Zn3Mg3N4 (P2/m); DFT-PBE; mean first-shell distance at the Zn site: 2.499 Å
monoclinic AsVZn (C2); DFT-PBEsol; mean first-shell distance at the Zn site: 2.756 Å
monoclinic Bi4CaSrZn4 (P2/m); DFT-PBEsol; mean first-shell distance at the Zn site: 2.921 Å